Within PET-OMat-S (machine-learned potential), Gd3Fe3AlGa2 (space group Amm2) is found to have a frequency of the lowest Γ-point optical mode (negative values denote imaginary frequencies) of 78.80 cm⁻¹.